{"formula": "Pb4STe3", "sg": "C2/m, monoclinic", "case": "ε_[010] = +1.5%, uniaxial", "xc": "DFT (PBEsol)", "lowest optical phonon at the zone centre (negative if imaginary) [cm⁻¹]": 24.43}